Simulation summary

clean m-HfO2(001), C atom (in C4F4; bonded to F and 2 C) of reacted hexafluorobutadiene (split into C4F4 (on Hf and O) and 2 × F (on Hf)), coverage = 0.95/nm2 | r²SCAN ΔSCF on r²SCAN+rVV10 geometries (remark: not checked against measurements; the surface is metastable, as it has a lower form; other products may be lower; less sure, as electrons probably drifted into a level that the hole pulls down) | C 1s BE shift referenced to C bonded to 2 C and F in gas-phase C4F6: -1.03 eV | final-state (screening) part of the C 1s shift (relative to C bonded to 2 C and F in gaseous C4F6): -1.70 eV
4H-SiC [P63mc], P on Si's site next to Sc on Si's site, 4H polytype, charge +1, spin 1/2, on the quasi-cubic site of Si and the quasi-cubic site of Si, about C1 symmetry, nucleus: Sc with 5 C at 2.09 to 2.93 Å, part of the defect, 2.15 Å from the atom with the most spin | HSE06 (remark: not checked against measurements) | ⁴⁵Sc quadrupolar coupling constant CQ: -12.3 MHz | ηQ: 0.52
gas-phase abstraction reaction of Br atoms with AlH(CH3)2 to give Al(CH3)2 and HBr | collision-limit rate theory on CCSD(T)//ωB97X-D3(BJ) (remark: this method's rates of abstraction were about tenfold off measurements; no saddle was found, and the real rate may be far lower; the pair may be trapped as a complex) | log10 k∞ at 100 °C (upper limit, k∞ in cm³ molecule⁻¹ s⁻¹): -9.4 | log10 k∞ at 200 °C (upper limit, k∞ in cm³ molecule⁻¹ s⁻¹): -9.4 | log10 k∞ at 300 °C (upper limit, k∞ in cm³ molecule⁻¹ s⁻¹): -9.3 | log10 k∞ at 400 °C (upper limit, k∞ in cm³ molecule⁻¹ s⁻¹): -9.3
clean m-ZrO2(-111), C atom (bonded to 3 H and C; one of 2 alike) of intact adsorbed acetone, coverage = 0.75/nm2 | PBEsol ΔSCF on r²SCAN+rVV10 geometries (remark: not checked against measurements; a bond of the surface opens) | C 1s binding energy shift vs. C bonded to 3 H and C in gas-phase propan-2-one: -1.66 eV